Crystal & Space group & System & Method & Remark & Result \\
\hline
wurtzite GaN with B on 4.17% of the cation sites & - & (0001) film at -2% biaxial strain, one quasi-random Ga46B2N48 cell, uniform polarization reversal through the layered hexagonal structure & r2SCAN+rVV10 & - & V‡ per cation site 22.54 Å3; lattice parameter ratio c/a of the transition-state structure 1.768; calculated bandgap energy (at the transition state) 2.59 eV \\
a shorted capacitor of polar (Pca21) Hf0.5Zr0.5O2 (111) between Ru(0001) electrodes & - & 6 cation planes thick, ordered alloy, hcp Ru strained to fit the film, abrupt single-domain model, polarization counted from cubic fluorite, with 1/2 O added for each outermost cation at its top interface, polarized toward the top interface & PBEsol on r2SCAN+rVV10 geometries & not checked against measurements; includes any change in the interface's reconstruction & oxidation energy of the stoichiometric interface (relative to O$_2$ at 0 K, uncorrected) -3.03 eV per O added \\
appearance of Cl⁺ from gaseous AlHFCl under electron impact (co-products: AlHF + 2 e⁻) & - & - & r2SCAN-D4//ωB97X-D3(BJ) & not checked against measurements & minimum energy thermochemically required for the reaction at 0 K 18.04 eV \\
gas-phase dissociative electron attachment e⁻ + HfH(NMe2) → HfH + NMe2⁻ & - & - & CCSD(T)//ωB97X-D3(BJ) & not checked against measurements; the spin-orbit correction may lower a closed shell slightly too much & minimum energy thermochemically required for the reaction at 0 K 3.66 eV \\
the reaction Ru(acac)3* → Ru(CH3C(O)CHC(CH2)O)(acac)2* + H* on Ru(0001) precovered with 5.7 NH per nm² & - & 1.59 nm² cell, acac: acetylacetonate & rev-vdW-DF2 & - & d$_{TS}$(C-H), breaking bond 1.44 Å; imaginary frequency of the transition state (magnitude, rigid slab) 845 cm⁻¹; total net Bader charge of the adsorbed species in the TS geometry -1.35 e \\
a-InGaZnO$_4$ (cooling rate 3 K/ps) & - & O atom (neighbours Ga at 1.82 Å (which has 4 O), Ga at 1.89 Å (4 O), In at 2.24 Å (6 O); 1.53 Å from the defect) at an O vacancy (charge +2; the missing O was bonded to 2 Ga and 1 Zn; nearest metals Ga at 1.9 Å, Ga at 2.0 Å, Zn at 2.7 Å, Zn at 2.8 Å and Zn at 3.2 Å) & HSE06 on r2SCAN geometries & such values missed their lab check; a learned potential made the glass & ¹⁷O NMR quadrupolar coupling parameter C_Q 3.68 MHz; asymmetry parameter of the nuclear quadrupole interaction 0.38 \\
Hf(MeCp)2Me(OMe) adsorbed on dried amorphous SiO2, with strained, exposed Si and 1.4 free OH per nm² & - & coverage 0.69 per nm², intact & r2SCAN+rVV10 & one small patch, and a learned potential made the glass; the surface is metastable, as it has a lower form & slab deformation energy 1.97 eV; adsorbate strain energy (distortion/interaction analysis) 1.52 eV; interaction energy between the distorted adsorbate and distorted surface -5.63 eV; non-local van der Waals contribution to the adsorption energy -0.90 eV \\
one iron atom on a suspended hexagonal BN single layer with one boron monovacancy & - & - & rev-vdW-DF2 on r2SCAN+rVV10 geometries & not checked against measurements; leaving the opening costs more & ΔE‡ for passage through the sheet, relative to the landing site 0.96 eV \\
HfSiO4 & I41/amd & Bi on Hf's site, in its lowest form at each charge & HSE & the supercell may bias an open shell's anisotropy; not checked against measurements & ΔE^f (q = 0, hydrostatic, ΔV/V$_0$ = -1.5%) 174 meV; ΔE^f (q = 0, hydrostatic, ΔV/V$_0$ = +1.5%) -172 meV; change in defect formation energy at -2% biaxial strain in the (001) plane for charge state 0 293 meV; change in defect formation energy at +2% biaxial strain in the (001) plane for charge state 0 -277 meV; change in defect formation energy at -1% strain under uniaxial stress along [100], charge state 0 69 meV; change in defect formation energy at +1% strain under uniaxial stress along [100], charge state 0 -67 meV \\
gaseous W(OSiCl(OSiH3)2)Cl4 & - & - & ωB97M-V//ωB97X-D3(BJ) & - & 2S+1 (ground state) 2 \\
hydrogenated amorphous silicon-carbon alloy (a-SiC:H) with 42 at.% H (model composition Si$_{40}$C$_{44}$H$_{60}$) & - & reaction Si-CH3 + HF → Si-F + CH4 of one molecule with one Si-CH3 bond, at one 1.88 Å bond picked as typical, with the attacked Si bonded to 4 C, and the leaving C to 3 H and 1 Si at angles of 106°, 108° and 120° to the bond, in the product & r2SCAN+rVV10 & the glass is a bond-switching model & net Bader charge of the silicon atom under attack 2.93 e; QTAIM charge of the molecule's F atom -0.87 e \\
amorphous oxide with a metal composition of In:Ga:Zn = 2:3:1 & - & O atom (bonded to 1 In and 2 Ga; 3.16 Å from the defect) at an O vacancy (charge 0; the missing O was bonded to 2 In, 1 Ga and 1 Zn; nearest metals Ga at 1.6 Å, In at 1.7 Å, Zn at 2.1 Å, In at 2.5 Å and In at 3.5 Å) & r²SCAN & such values missed their lab check; a learned potential made the glass & ¹⁷O NMR quadrupolar coupling parameter C_Q 4.75 MHz; asymmetry parameter of the nuclear quadrupole interaction 0.58 \\
the gas-phase dissociative electron attachment e⁻ + GaMe2(OCH2CF3) → GaMe(OCH2CF3)⁻ + CH3 & - & - & B2GP-PLYP-D3(BJ)//ωB97X-D3(BJ) & not checked against measurements & minimum energy thermochemically required for the reaction at 0 K 1.39 eV \\
transition state of the gas-phase reaction MoOCl4 + Si(OH)(CH3)(OSiH3)2 → MoO(OSi(CH3)(OSiH3)2)Cl3 + HCl & - & singlet path; second reactant: a molecular model of a silanol beside a methyl; surface modeled: a low-k organosilicate & ωB97X-D3(BJ) & - & modulus of the imaginary frequency ω‡ 880 cm⁻¹; net charge of the first reactant fragment from Hirshfeld population analysis 0.04 e \\
amorphous Ta$_2$O$_5$ surface with an OH density of 4.7 nm⁻² & - & reaction [C4H9O3P]H* + MoCl5 → [C4H9O3P]MoCl4* + HCl at a full inhibitor layer of butylphosphonic acid (bound by BuPO3H2 + OH* → PC4H10O3* + H2O; 4.7 per nm²), less one molecule per cell,, 1.27 nm² cell & optB88-vdW//r2SCAN+rVV10 & not checked against measurements; from a constrained structure, not a true saddle; one patch of a glass that a learned potential made; the products lie above the transition state; the reference layer relaxed to a lower form; the slab has a lower form & transition-state energy relative to the separated reactants -0.82 eV \\
non-crystalline Si$_3$N$_4$ with surface concentrations [NH$_2$] = 4.3 nm⁻² and [NH] = 4.3 nm⁻² & - & etch step (*N)3Si(NH2) + HF(g) → (*N)3SiF + NH3(g) (HF replacing NH2), at the Si that starts bonded to N at 1.72, N at 1.75, N at 1.77 and N at 1.77 Å, whose 1.72 Å bond breaks, 1.16 nm² cell & HSE06-D3(BJ)//r2SCAN+rVV10 with a ωB97M-V cluster correction & not checked against measurements; one patch of a glass that a learned potential made; one site of one small amorphous model; the surface is metastable, as it has a lower form & binding energy of the reactant to the surface (negative if bound) -0.88 eV \\